Computed values

At the r2SCAN+U level, O8PVY2 in I-4m2, tetragonal shows a net spin moment of 0.0 μB per atom.